{"compound": "MoWS4", "space_group": "P-6m2", "system": "+1% biaxial strain in the (0001) plane", "method": "PET-OMat-S+D3(BJ) (machine-learned potential)", "mean atomic volume [Å³/atom]": 18}